DFT results

NaMg$_4$As$_3$ in R$\bar{3}$m, no. 166
functional: r2SCAN
V$_{zz}$(Na): -0.118 ×10²¹ V/m²
η of the EFG at Na: 0.00
magnitude of the Na quadrupole coupling constant: 0.297 MHz
highest-frequency Na NQR line: 0.148 MHz

La$_{13}$Zn$_2$ in P$\bar{1}$, no. 2
functional: r2SCAN
closest La–Zn contact distance: 3.13 Å
nearest-neighbour spacing d(La–La): 3.41 Å